HSE run on PdCo2FeN (P4/mmm), +2.25% shear strain between [110] and [001] finished: net moment = 1.4 μB/atom
GGA-PBEsol run on HgCd3Mg2S6 (P3m1) finished: bulk modulus = 60 GPa